Computed values

PBEsol ΔSCF on r2SCAN+rVV10 geometries run on bare W(110), surface W atom (bonded to 10 W, and to N of the adsorbate; 0.1 Å above the adsorbate-free surface's top heavy atom; one of 4 alike) beside the adsorbed product of the step Ti(NMe2)4 → Ti(NMe2)3* + NMe2*, coverage 0.88 per nm² (remark: its lab check passed, but had no case like this; the product may have lower forms) finished: binding energy of the W 4f7/2 photoemission line (zero at the Fermi level, calibrated using one measured line) = 31.27 eV, W 4f7/2 chemical shift referenced to the substrate's own W 4f7/2 line = -0.12 eV